{"compound": "BaCaAu2In2 (0001) surface", "space_group": "P-3m1", "system": "top layer AuIn, then Ca", "method": "DFT (r2SCAN)", "work function φ [eV]": 4.18}
{"compound": "BaV8O16 (011) surface", "space_group": "P-1", "system": "top layer Ba, then 2 O", "method": "DFT (r2SCAN)", "work function φ [eV]": 2.94}